First-principles data

low quartz (silica), boron–lithium defect pair (B_{Si}–Li_{i}), ground-state configuration in each charge state
functional: r²SCAN
remark: one charge would lose its carrier to a band; not checked against measurements
transition level above valence band (+1/0): -0.06 eV
pressure coefficient of the transition level's height above the valence band (+1/0): -55 meV/GPa
pressure coefficient of the transition level's depth below the conduction band (+1/0): 148 meV/GPa

hydroxylated monoclinic HfO2(001), with 7.6 bridging OH per nm², Zr atom (in C11H24N3Zr; bonded to 3 N and 2 C, and to 2 O of the surface) of reacted ZrCp(NMe2)3 (turned into C11H24N3Zr (with H from the slab, on Hf and O)), coverage 0.95 per nm²
functional: HSE06 ΔSCF on r²SCAN+rVV10 geometries
remark: not checked against measurements; other products may be lower; less sure for a transition metal in a compound
core-level Zr 3d5/2 binding-energy shift (relative to Zr bonded to 3 N and 5 C in gaseous ZrCp(NMe2)3): 0.64 eV

Mo occupying an interfacial Si site in the coincidence-matched Si-terminated CoSi2(111)/N-terminated WC-type TaN(0001) heterostructure, area per solute 0.86 nm², supercell with 7:12 surface cells, rotation angle 10.9°, in-plane strains in TaN of -2.2% and -2.2%
functional: PBEsol
remark: not checked against measurements; an idealized interface, with no sites tried inside the TaN; a lower structure may exist; the clean interface may be only metastable
segregation energy from a substitutional site in bulk CoSi2 (negative if bound) (most stable site): -0.82 eV

transition state of the gas-phase ligand exchange Pt(acac)2 + SiCl4 → Pt(acac)Cl + SiCl3OC(CH3)(CHC(CH3)(O)), singlet path, step 2 of 2; acac: acetylacetonate
functional: ωB97X-D3(BJ)
Si-O distance (bond that the reaction forms): 1.74 Å
Si-O Mayer bond order (bond that the reaction forms): 0.89

an intermediate of the gas-phase ligand exchange Ir(acac)(cod) + AlI3 → Ir(cod)I + Al(acac)I2, singlet, with both the old and the new bonds; acac: acetylacetonate, cod: 1,5-cyclooctadiene
functional: ωB97X-D3(BJ)
Al-O distance (bond that the reaction forms): 1.75 Å
Al-O Mayer bond order (bond that the reaction forms): 0.87

clean Mo(110) surface after addition of 1.2 H/nm², recoil ejection of MoH from the surface, 7.852 eV outward recoil normal to the surface applied to all of MoH including shared ligands, one trajectory, 10 Mo-Mo and 2 H-Mo bonds to the surface, Mo 1.11 Å below the highest atom, A = 0.84 nm², T = 0 K, fragment tracked as kicked atoms plus retained ligands, lost pieces excluded
functional: r²SCAN molecular dynamics
rise of the departing fragment (at 13.99 fs): 0.54 Å
rise of the departing fragment (at 27.19 fs): 1.00 Å
rise of the departing fragment (at 44.79 fs): 1.56 Å
rise of the departing fragment (at 62.39 fs): 2.04 Å
rise of the departing fragment (at 82.19 fs): 2.50 Å
rise of the departing fragment (at 108.59 fs): 3.00 Å

2H-aluminum nitride, boron–germanium defect pair (B_{Al}–Ge_{Al}), charge -1, atom: N with 1 B at 1.39 Å and 2 Al at 1.84 to 1.85 Å, 1.4 Å from the defect
functional: r²SCAN
Bader charge of N (ground state): -2.28 e
change in the Bader charge of N (from the perfect crystal): 0.13 e

TiCpCl3 adsorbed on Si-terminated C54-TiSi2(111) precovered with 3.7 N(CH3)2 per nm², simulation cell of 1.36 nm² in the surface plane
functional: rev-vdW-DF2
remark: this method missed its lab check on clean surfaces
adsorption energy (negative if bound): -0.63 eV
change in adsorption energy from the clean surface (positive if weaker): -0.04 eV